compound  symmetry  system  method  remark  result
reaction acac* → CH3C(O)CHC(CH2)O* + H* on Si-terminated PtSi(011) (axes b < a < c)  -  acac: acetylacetonate  harmonic transition-state theory on rev-vdW-DF2  this method missed its lab check on barriers  base-10 logarithm of the forward reaction rate constant in s⁻¹ at 200 °C 8.8; base-10 logarithm of the forward reaction rate constant in s⁻¹ at 300 °C 9.3; base-10 logarithm of the forward reaction rate constant in s⁻¹ at 400 °C 9.7; log10 of the reverse rate constant in s⁻¹ at 300 °C, per site at unit coverages 4.9
wurtzite GaN  P6₃mc  substitutional titanium on the gallium site, charge 0, spin 1/2, about Cs symmetry, nucleus: Ti with 4 N at 1.99 to 2.04 Å, part of the defect and with the most spin  hybrid DFT (HSE06)  -  net spin within the atom's Voronoi cell 0.884 electrons; spin-up minus spin-down s occupation in the atom's PAW sphere 0.007 electrons; p contribution to the site's PAW-sphere spin magnetisation 0.005 electrons; d-orbital spin population in the atom's PAW sphere 0.842 electrons
ZrC  Fm-3m  (110) surface, 16.7 Å thick slab, relaxed (1×1) surface cell, cleaved between planes 1.67 Å apart, both surfaces terminated by Zr and C, topmost C atom  DFT (r2SCAN)  -  outward relaxation relative to the bulk-terminated position -0.09 Å; in-plane displacement from the bulk position 0.00 Å; net Bader charge -1.73 e; minimum C-Zr distance 2.266 Å
elementary step CH₃C(CH)OH* → CH₃C(CH)O* + H* at the Al/Rh-terminated (110) surface of RhAl  -  -  harmonic transition-state theory on rev-vdW-DF2  this method missed its lab check on barriers  base-10 logarithm of the forward reaction rate constant in s⁻¹ at 200 °C 10.3; base-10 logarithm of the forward reaction rate constant in s⁻¹ at 300 °C 10.9; base-10 logarithm of the forward reaction rate constant in s⁻¹ at 400 °C 11.3; log10 of the reverse rate constant in s⁻¹ at 300 °C, per site at unit coverages 3.8